DFT results

Formula, System, Method, Remark, Result
A-La2O3, "lanthanum vacancy defect (VLa), charge 0, spin 1/2, about C1 symmetry, nucleus: O with 1 O at 1.33 Å and 2 La at 2.63 to 2.84 Å, part of the defect and with the most spin", HSE06, "a lower, rearranged state exists; the state is in doubt", p-orbital spin population in the atom's PAW sphere 0.473 electrons
bcc W(001) / 4 atomic planes of rock-salt TiN(001) / bcc W(001) junction, "bottom layer first, strain at most 2.9%, close-packed rows parallel", RPBE, the same calculation in r2SCAN missed its lab check; an idealized interface, W_adh (TiN/upper W) 4.62 J m-2